First-principles data

[r²SCAN] Sc2VO4(AsO4) [#119], (100) facet, 2 O termination above Sc2VO4As: change in distance of the outermost O atoms from the slab midplane on relaxation = -0.04 Å
[DD-RSH-CAM] CdGaSbSe [R3m], Sb vacancy (remark: further charges may be stable): (+3/+1) defect level above the top of the valence band = 0.36 eV, (+3/+1) defect level below the bottom of the conduction band = 0.78 eV, (+1/-1) defect level above the top of the valence band = 0.68 eV, (+1/-1) defect level below the bottom of the conduction band = 0.45 eV, (-1/-3) defect level above the top of the valence band = 1.13 eV, (-1/-3) defect level below the bottom of the conduction band = 0.01 eV
[r²SCAN] cubic ZrV2O7 [#205], neutral vacancy on the vanadium sublattice (v_{V}), V-rich chemical potentials: unrelaxed E_form = 18.04 eV, ΔM_tot = 1 Bohr magnetons
[HSE06] ordered Mg0.5Cd0.5SnP2 [#82], (101) facet, a half layer of P termination above Mg, from the bulk band edges: E_vac − E_VBM = 5.1 eV
[r²SCAN+rVV10 with HSE06 band edges] MgZnSe2 [Pmn21], N on Se's site, site 2a at 0 0.87 0.24 (remark: further charges may be stable): ZPL energy for electron capture by the 0 charge state = 2.51 eV, lattice reorganization energy λ (e⁻ capture, initial q = 0) = 0.67 eV, avg. phonon energy (e⁻ capture at q = 0) = 18 meV, lower bound on the HR factor for electron capture at charge 0 = 36.2, classical electron capture barrier for charge state 0 = 1.26 eV, emission maximum assuming radiative electron capture by a center of charge 0 = 1.84 eV
[r²SCAN] La3Co2Al3 [C2/m], (20-1) surface, ending in half a plane of La over La and Al: change in distance of the outermost La atoms from the slab midplane on relaxation = -0.16 Å
[r²SCAN] Sr3Al2Ge2 [#71], dilute Ag dopant (remark: it replaces Al): solution energy at the solubility limit = 0.09 eV, solute-induced volume change = 4.8 Å³ per solute atom
[r²SCAN] Ni3Sn4 [#12], dilute Ru dopant (remark: it replaces Ni): solution energy at the solubility limit = 0.46 eV, solute-induced volume change = 5.5 Å³ per solute atom
[r²SCAN] KVO2(SO4)·3H2O [P21], (100) surface, ending in O over H, 2 O and S: calculated energy gap at the surface = 2.69 eV
[DD-RSH-CAM] Ba3Sr4O7 [#71], substitutional lanthanum on the strontium site (La_{Sr}), Wyck. 4i, x/a = 0, y/b = 0, z/c = 0.43: (+1/0) defect level above the top of the valence band = 5.32 eV, (+1/0) defect level below the bottom of the conduction band = 0.00 eV
[r²SCAN+rVV10 with HSE06 band edges] Ca8AsP3I4 [#166], antisite arsenic on the phosphorus sublattice (As_{P}): (+1/0) defect level above the top of the valence band = 0.19 eV, (+1/0) defect level below the bottom of the conduction band = 2.07 eV
[r²SCAN] A15 Mo3Ge, dilute Ga dopant (remark: it replaces Ge): solution energy at the solubility limit = -0.01 eV, solute-induced volume change = 0.1 Å³ per solute atom
[r²SCAN with HSE06 band edges] Ca4Al2Si2O11 [#5], substitutional boron on the silicon site (B_{Si}): emission bandwidth at 300 K for electron capture by a center of charge 0 = 0.68 eV
[r²SCAN] HfTi2C2 [#166], (10-11) facet, Ti termination above C and Hf: isotropic surface stress f (tensile positive) = 1.7 N/m
[HSE06] monoclinic HfO2, carbon-sulfur pair (C_{O}–S_{O}) (remark: the host may rearrange around C_O–S_O(+8); C_O–S_O(+8) may not be converged; the host may rearrange around C_O(+6); C_O(+6) may not be converged; S_O(+8) may not be converged; a level of C_O–S_O may be missing): E_b for Fermi level at the host's own trapped hole's level (positive means attraction) = -6.20 eV
[r²SCAN with HSE06 band edges] Li2MgBr4 [Cmmm], Mn on Mg's site (remark: Its formation energy is below zero at every Fermi level, so either the crystal takes up this defect in bulk, or a competing phase that would limit it isn't listed): emission bandwidth at 300 K for electron capture by a center of charge +1 = 0.53 eV